Calculated properties

When SrC2N2Se2 (C2/c, monoclinic) (-2.4% strain applied along the [001] axis) is calculated with PBEsol, the first-shell C bond distance (max.) is 1.188 Å and the average transverse strain is 0.525 %.
We ran PBEsol on Ge7C (C2/m) (+1.5% biaxial strain in the (001) plane) and found that its first-shell C bond distance (max.) is 2.112 Å and its strain perpendicular to the (001) plane is -0.919 %.
When TaNb2CO2 (Cm, monoclinic) (+1% strain applied along the [010] axis) is calculated with PBE, the first-shell C bond distance (max.) is 2.290 Å and the average transverse strain is -0.251 %.
When Ta4VCN4 (Cm) (+3% uniaxial strain along [001]) is calculated with r2SCAN, the first-shell C bond distance (max.) is 2.233 Å and the average transverse strain is -0.680 %.
When TiMoCN (Cm, monoclinic) (biaxial ε_∥ = -3.6%, (001) plane) is calculated with PBEsol, the first-shell C bond distance (max.) is 2.113 Å and the strain perpendicular to the (001) plane is 2.085 %.
When Sn2C3Si3 (Cm, monoclinic) (+1.5% strain applied along the [001] axis) is calculated with r2SCAN, the first-shell C bond distance (max.) is 2.250 Å and the average transverse strain is -0.382 %.
When Sn3Si4C5Ge2 (Cm, monoclinic) (biaxial ε_∥ = -0.8%, (001) plane) is calculated with PBEsol, the first-shell C bond distance (max.) is 2.400 Å and the strain perpendicular to the (001) plane is 0.482 %.
When Sn2Si4C3Ge3 (Cm, monoclinic) (biaxial ε_∥ = +2.4%, (010) plane) is calculated with r2SCAN, the first-shell C bond distance (max.) is 2.356 Å and the strain perpendicular to the (010) plane is -1.260 %.
We ran PBE on HfTaMoC3 (C2/c, monoclinic) (+1% strain applied along the [010] axis) and found that its first-shell C bond distance (max.) is 2.296 Å and its average transverse strain is -0.246 %.
When Ta3WC2N2 (Cm) (-1.2% biaxial strain in the (100) plane) is calculated with PBE, the first-shell C bond distance (max.) is 2.253 Å and the strain perpendicular to the (100) plane is 0.406 %.
We ran rev-vdW-DF2 on C (carbon) (Fmmm, orthorhombic) (+2% strain applied along the [100] axis) and found that its first-shell C bond distance (max.) is 1.442 Å and its average transverse strain is -0.159 %.
We ran r2SCAN on ZrVC2 (C2/m) (-0.8% uniaxial strain along [100]) and found that its first-shell C bond distance (max.) is 2.345 Å and its average transverse strain is 0.241 %.
We ran PBE on HfZrNb3CN4 (Imm2, orthorhombic) (biaxial ε_∥ = -1%, (001) plane) and found that its first-shell C bond distance (max.) is 2.267 Å and its strain perpendicular to the (001) plane is 1.034 %.
We ran PBE on Nb2CN (Pmmm, orthorhombic) (+1.5% strain applied along the [010] axis) and found that its first-shell C bond distance (max.) is 2.237 Å and its average transverse strain is -0.379 %.
We ran PBEsol on W3MoC4 (Imm2, orthorhombic) and found that its first-shell C bond distance (max.) is 2.193 Å.
We ran PBEsol on Si4C (C2/m) (at 3 GPa) and found that its first-shell C bond distance (max.) is 1.964 Å and its volumetric change is -2.667 %.
We ran r2SCAN on GeSiCSn (Cm, monoclinic) (biaxial ε_∥ = +1.5%, (001) plane) and found that its first-shell C bond distance (max.) is 1.874 Å and its strain perpendicular to the (001) plane is -0.919 %.
We ran PBEsol on SnSi4C5 (Cm, monoclinic) (-0.5% strain applied along the [010] axis) and found that its first-shell C bond distance (max.) is 2.152 Å and its average transverse strain is 0.089 %.
When Ta3WVC5 (Imm2) (+1% biaxial strain in the (001) plane) is calculated with PBEsol, the first-shell C bond distance (max.) is 2.224 Å and the strain perpendicular to the (001) plane is -0.693 %.
When GeSi2C2Sn (Imm2, orthorhombic) is calculated with r2SCAN, the first-shell C bond distance (max.) is 2.028 Å.
When CrW2CN2 (Amm2, orthorhombic) (-1% strain applied along the [100] axis) is calculated with PBEsol, the first-shell C bond distance (max.) is 2.154 Å and the average transverse strain is 0.204 %.
When Hf2CN (C2) (+2.25% biaxial strain in the (001) plane) is calculated with PBE, the first-shell C bond distance (max.) is 2.332 Å and the strain perpendicular to the (001) plane is -1.248 %.
When SnCO4 (Cc, monoclinic) (biaxial ε_∥ = +1%, (001) plane) is calculated with PBEsol, the first-shell C bond distance (max.) is 1.438 Å and the strain perpendicular to the (001) plane is -0.481 %.
We ran PBE on TaNb3C4 (Cmmm, orthorhombic) and found that its first-shell C bond distance (max.) is 2.251 Å.